Calculated properties

* wz-AlN:Y (8.33 at.% of cations) with Y in unbroken [0001] columns, unstrained Al44Y4N48 supercell: LDA (remark: the same calculation in r2SCAN+rVV10 missed its lab check) high-frequency dielectric constant perpendicular to the c axis 4.79, ion-clamped dielectric constant parallel to c 4.89
* wz-Al0.75Sc0.25N with a cation-site Ga concentration of 8.33%, (0001) film, -2% epitaxial strain, one Al32Sc12Ga4N48 SQS supercell: r²SCAN (remark: the same calculation in r2SCAN+rVV10 missed its lab check) high-frequency dielectric constant perpendicular to the c axis 4.84, ion-clamped dielectric constant parallel to c 5.05
* layer-ordered wurtzite ZnO with Mg on 25% of cation sites, all in every second (0001) cation layer, unstrained Zn36Mg12O48 supercell: LDA (remark: the same calculation in r2SCAN+rVV10 missed its lab check) high-frequency dielectric constant perpendicular to the c axis 4.24, ion-clamped dielectric constant parallel to c 4.27
* wurtzite GaN with Nd on 8.33% of the cation sites, stress-free, one quasi-random Ga44Nd4N48 cell: r²SCAN (remark: the same calculation in r2SCAN+rVV10 missed its lab check) high-frequency dielectric constant perpendicular to the c axis 5.75, ion-clamped dielectric constant parallel to c 5.87
* wurtzite GaN with Zn on 8.33% of the cation sites and Si on 8.33% of the cation sites, stress-free, one quasi-random Ga40Zn4Si4N48 cell: r2SCAN+rVV10 (remark: this method missed its lab check) high-frequency dielectric constant perpendicular to the c axis 5.35, ion-clamped dielectric constant parallel to c 5.54
* wurtzite AlN with Zn on 4.17% of the cation sites and Sn on 4.17% of the cation sites, stress-free, one quasi-random Al44Zn2Sn2N48 cell: LDA (remark: the same calculation in r2SCAN+rVV10 missed its lab check) high-frequency dielectric constant perpendicular to the c axis 4.64, ion-clamped dielectric constant parallel to c 4.87
* wz-AlN with a cation-site Cr concentration of 8.33%, 0 GPa, Al44Cr4N48 quasirandom supercell, single configuration: r2SCAN+rVV10 (remark: this method missed its lab check; the cell is held, and may deform if free) high-frequency dielectric constant perpendicular to the c axis 4.75, ion-clamped dielectric constant parallel to c 5.03
* wurtzite Al0.67Sc0.33N with 2.08% Ca and 2.08% Si on the cation sublattice, 0 GPa, Al30Sc16SiCaN48 quasirandom supercell, single configuration: HSE (remark: the same calculation in r2SCAN+rVV10 missed its lab check) high-frequency dielectric constant perpendicular to the c axis 4.75, ion-clamped dielectric constant parallel to c 4.97
* wurtzite AlN with 16.7% Sc on the cation sublattice, the Sc atoms filling neighboring basal planes in turn, unstrained Al40Sc8N48 supercell: r2SCAN+rVV10 (remark: this method missed its lab check) high-frequency dielectric constant perpendicular to the c axis 4.66, ion-clamped dielectric constant parallel to c 4.73
* wurtzite Al0.75Sc0.25N with Zn on 8.33% of the cation sites and Si on 8.33% of the cation sites, stress-free, one quasi-random Al28Sc12Si4Zn4N48 cell: HSE (remark: the same calculation in r2SCAN+rVV10 missed its lab check) high-frequency dielectric constant perpendicular to the c axis 4.72, ion-clamped dielectric constant parallel to c 4.93
* wurtzite GaN with Zn on 6.25% of the cation sites and compensating vacancies on 2.08% of the N sites, stress-free, one quasi-random Ga45Zn3N47 cell: HSE (remark: the same calculation in r2SCAN+rVV10 missed its lab check) high-frequency dielectric constant perpendicular to the c axis 5.17, ion-clamped dielectric constant parallel to c 5.32
* wurtzite AlN with Y on 33.3% of the cation sites, (0001) film at -3% biaxial strain, one quasi-random Al32Y16N48 cell: r²SCAN (remark: the same calculation in r2SCAN+rVV10 missed its lab check) high-frequency dielectric constant perpendicular to the c axis 5.18, ion-clamped dielectric constant parallel to c 5.25
* wurtzite GaN with 33.3% Sc on the cation sublattice, the Sc atoms filling neighboring basal planes in turn, unstrained Ga32Sc16N48 supercell: GGA-PBEsol (remark: the same calculation in r2SCAN+rVV10 missed its lab check) high-frequency dielectric constant perpendicular to the c axis 6.35, ion-clamped dielectric constant parallel to c 6.36
* wz-GaN with a cation-site Sc concentration of 8.33%, 0 GPa, Ga44Sc4N48 quasirandom supercell, single configuration: r2SCAN+rVV10 (remark: this method missed its lab check) high-frequency dielectric constant perpendicular to the c axis 5.49, ion-clamped dielectric constant parallel to c 5.65
* wurtzite GaN with 12.5% Sr and 12.5% Hf on the cation sublattice, 0 GPa, Ga36Sr6Hf6N48 quasirandom supercell, single configuration: GGA-PBEsol (remark: the same calculation in r2SCAN+rVV10 missed its lab check) high-frequency dielectric constant perpendicular to the c axis 6.51, ion-clamped dielectric constant parallel to c 6.66
* wz-GaN with a cation-site B concentration of 8.33%, (0001) film, +2% epitaxial strain, one Ga44B4N48 SQS supercell: r2SCAN+rVV10 (remark: this method missed its lab check) high-frequency dielectric constant perpendicular to the c axis 5.55, ion-clamped dielectric constant parallel to c 5.55
* wz-GaN with a cation-site Gd concentration of 8.33%, (0001) film, +3% epitaxial strain, one Ga44Gd4N48 SQS supercell: GGA-PBEsol (remark: the same calculation in r2SCAN+rVV10 missed its lab check) high-frequency dielectric constant perpendicular to the c axis 6.46, ion-clamped dielectric constant parallel to c 6.46
* wurtzite GaN co-doped with Zn on 4.17% of cation sites and O on 4.17% of anion sites, 0 GPa, Ga46Zn2N46O2 quasirandom supercell, single configuration: HSE (remark: the same calculation in r2SCAN+rVV10 missed its lab check) high-frequency dielectric constant perpendicular to the c axis 5.04, ion-clamped dielectric constant parallel to c 5.17
* wurtzite GaN:Ti with 12.5% cation-site substitution and 4.17% of cation sites vacant for charge compensation, 0 GPa, Ga40Ti6N48 quasirandom supercell, single configuration: r2SCAN+rVV10 (remark: this method missed its lab check) high-frequency dielectric constant perpendicular to the c axis 5.66, ion-clamped dielectric constant parallel to c 5.82
* wurtzite AlN with La on 16.7% of the cation sites, (0001) film at -1% biaxial strain, one quasi-random Al40La8N48 cell: GGA-PBEsol (remark: the same calculation in r2SCAN+rVV10 missed its lab check) high-frequency dielectric constant perpendicular to the c axis 5.64, ion-clamped dielectric constant parallel to c 5.80
* wz-Ga0.75Sc0.25N with a cation-site Al concentration of 8.33%, 0 GPa, Ga32Sc12Al4N48 quasirandom supercell, single configuration: LDA (remark: the same calculation in r2SCAN+rVV10 missed its lab check) high-frequency dielectric constant perpendicular to the c axis 5.93, ion-clamped dielectric constant parallel to c 6.12
* wurtzite-type AlN containing O at 6.25% of anion sites and charge-balancing cation vacancies at 2.08% of cation sites, epitaxial (0001) film, in-plane biaxial strain of -3%, Al47N45O3 supercell: r²SCAN (remark: the same calculation in r2SCAN+rVV10 missed its lab check) high-frequency dielectric constant perpendicular to the c axis 4.02, ion-clamped dielectric constant parallel to c 4.26
* wurtzite AlN with B on 4.17% of the cation sites, (0001) film at +3% biaxial strain, one quasi-random Al46B2N48 cell: r²SCAN (remark: the same calculation in r2SCAN+rVV10 missed its lab check) high-frequency dielectric constant perpendicular to the c axis 4.31, ion-clamped dielectric constant parallel to c 4.43
* wurtzite GaN with 8.33% Sr and 8.33% Si on the cation sublattice, 0 GPa, Ga40Sr4Si4N48 quasirandom supercell, single configuration: r²SCAN (remark: the same calculation in r2SCAN+rVV10 missed its lab check) high-frequency dielectric constant perpendicular to the c axis 5.50, ion-clamped dielectric constant parallel to c 5.67